Calculated properties

SrMn2F10 [Pc] was studied in PBE+U, where its unit-cell parameter a equals 5.783 angstrom, its unit cell dimension b equals 10.69 angstrom, its c equals 7.313 angstrom and its angle β between the conventional lattice vectors a and c equals 109.0 °.
Within SevenNet-0 (machine-learned potential), Au2Se3 [Fdd2] (remark: doubtful: it relaxed to a cell whose proportions differ from the given one's by over 8%; without LO-TO splitting) is found to have a top zone-centre optical mode of 183 cm-1.
Within optB86b-vdW, MnFeNi2 [Pmmm] is found to have a magnetic moment of 0.00 μB/atom.
Within LDA, RuPtPdNi [Pmmm] (+1.5% shear strain between [001] and [010]) is found to have a DOS near E_F (about ±0.2 eV) of 1.452 states/eV per atom, an E(ε) − E(0) of 1.409 meV/atom and a σ_shear of 2.239 GPa.
lithium formate monohydrate (LiCH3O3) was studied in r²SCAN+D4, where its formation energy equals -1.31 eV/atom.
LaYAl2O6 [I-42m] (-1.6% uniaxial strain along [100]) was studied in PBE, where its c equals 7.643 angstrom, its mass per unit volume equals 5.890 g/cm^3, its mean NN distance equals 2.007 angstrom, its minimum distance from Y to its nearest neighbors equals 2.349 angstrom, its longest Y bond length in the first coordination shell equals 2.349 angstrom and its avg. transverse strain ε_T equals 0.367 %.
ordered HgSe0.5Te0.5 [P3m1] was studied in PET-OMat-S (machine-learned potential), where its lowest zone-center optical phonon frequency (negative if imaginary) equals 21.45 cm-1.
Within rev-vdW-DF2, Hf3Ta3C4Ge2 [P3m1] is found to have a mass per unit volume of 10.22 g/cm^3, a mean NN distance of 2.167 angstrom, a unit-cell parameter a of 3.381 angstrom, a c of 20.88 angstrom and a first-shell ⟨d⟩ at the Hf site of 2.124 angstrom.